intermediate in the aqueous oxidation of the Ga-Sb bond of GaCl2(H2O)-SbH2 (a cluster model of GaSb) by H2O2, 3 further explicit waters, etchant at 1 mol/L, multistep oxidation; at this point: with the bond whole and no new group other than water on the metal after the oxidant has split by ωB97M-V/SMD//B3LYP-D4 -> Wiberg index of the scissile Ga–Sb bond to the leaving group 0.69, partial charge on the central Ga from IAO population analysis 0.80 e, IAO atomic charge on the departing Sb atom 1.13 e